First-principles data

When the (001) face of orthorhombic yttrium indium nitride (Y2InN) (Cmcm, orthorhombic) (12.0 Å thick film) is calculated with r²SCAN+SOC (remark: doubtful: it includes the strain energy of another functional's geometry), the surface formation energy is 0.99 J m-2.